Simulation summary

PBEsol+U run on ordered SnHf0.5Ti0.5O3 [Amm2, no. 38] finished: conduction-band effective mass = 0.36 m₀